We ran transition-state theory on HSE06-D3(BJ)//r²SCAN+rVV10 on the reaction O-H* + HfCp(OMe)3 → O-Hf(C5H5)(OMe)2* + MeOH (HfCp(OMe)3 = (cyclopentadienyl)trimethoxohafnium) at a full inhibitor layer of bis(dimethylamino)dimethylsilane (bound by SiMe2(NMe2)2 + H* → SiC4H12N* + C2H7N; 1.7 per nm²) on a-HfO2 with a surface OH coverage of 6.7 per nm² (surface cell area 1.19 nm², p = 10 Pa) (remark: not checked against measurements; from a constrained structure, not a true saddle; includes a rearrangement of the surface; one patch of a glass that a learned potential made; the top may be a constrained point on the way into the layer; with estimated vibrations) and found that its lg(r_net / s⁻¹) per site, competing pathways excluded, T = 150 °C is -5.6, its lg(r_net / s⁻¹) per site, competing pathways excluded, T = 250 °C is -5.7 and its lg(r_net / s⁻¹) per site, competing pathways excluded, T = 350 °C is -5.8.
When the reaction MoCp2H2 → MoH(C5H5)2* + H* (MoCp2H2 = bis(cyclopentadienyl)dihydridomolybdenum) at a full inhibitor layer of butanethiol (bound by BuSH → C4H9S* + ½ H2; 6.1 per nm²) on clean (110) facet of W (surface cell area 1.48 nm², p = 10 Pa) is calculated with transition-state theory on optB88-vdW//r²SCAN+rVV10 (remark: not checked against measurements; from a constrained structure, not a true saddle; other bonds change too; the final products' energy is unknown; the inhibitors move aside, over an unknown barrier; with estimated vibrations), the lg(r_net / s⁻¹) per site, competing pathways excluded, T = 150 °C is -88.0, the lg(r_net / s⁻¹) per site, competing pathways excluded, T = 250 °C is -71.4 and the lg(r_net / s⁻¹) per site, competing pathways excluded, T = 350 °C is -60.0.
When the reaction C4H7O2* → C4H7O* + O* at a full inhibitor layer of butanoic acid (bound by nPrCOOH → C4H7O2* + ½ H2; 5.6 per nm²) on clean (100) surface of TiN (1.78 nm² supercell) is calculated with transition-state theory on optB88-vdW//r²SCAN+rVV10 (remark: r2SCAN+rVV10 missed its lab check on layers' densities and losses; faster ways of decomposing weren't searched; the loss may only thin the layer; the product can fall back, so it assumes a further step that takes 1 s; the products may lie far above their lowest places; with estimated vibrations), the lg(r_net / s⁻¹) per site, competing pathways excluded, T = 150 °C is -23.6, the lg(r_net / s⁻¹) per site, competing pathways excluded, T = 250 °C is -19.1, the lg(r_net / s⁻¹) per site, competing pathways excluded, T = 350 °C is -16.1 and the lg(r_net / s⁻¹) per site, competing pathways excluded, T = 450 °C is -13.9.
We ran transition-state theory on rev-vdW-DF2//r²SCAN+rVV10 on the reaction O-H* + MoO2Cl2 → O-MoO2Cl* + HCl at a full inhibitor layer of (dimethylamino)dimethyl(octyl)silane (bound by SiMe2(nOct)(NMe2) + H* → SiC10H23* + C2H7N; 2.8 per nm²) on a-SiO2 with a surface OH coverage of 4.1 per nm² (surface cell area 1.45 nm², p = 10 Pa) (remark: not checked against measurements; an unconfirmed saddle; one patch of a glass that a learned potential made; the separated products may be too high; the slab has a lower form; with estimated vibrations) and found that its lg(r_net / s⁻¹) per site, competing pathways excluded, T = 250 °C is -18.0, its lg(r_net / s⁻¹) per site, competing pathways excluded, T = 400 °C is -14.1 and its lg(r_net / s⁻¹) per site, competing pathways excluded, T = 550 °C is -11.5.
We ran transition-state theory on r²SCAN+rVV10 on the reaction HfCp2Me2 → C12H15Hf* + H* (by C-H scission; HfCp2Me2 = bis(cyclopentadienyl)dimethylhafnium) at a full inhibitor layer of butanal (bound by butanal → C4H7O* + ½ H2; 3.8 per nm²), less one molecule per cell, on clean (0001) facet of Ru (surface cell area 1.57 nm², p = 10 Pa) (remark: not checked against measurements; an unconfirmed saddle; assumes that the H is carried off; with estimated vibrations) and found that its lg(r_net / s⁻¹) per site, competing pathways excluded, T = 150 °C is 4.1, its lg(r_net / s⁻¹) per site, competing pathways excluded, T = 250 °C is 4.1 and its lg(r_net / s⁻¹) per site, competing pathways excluded, T = 350 °C is 3.8.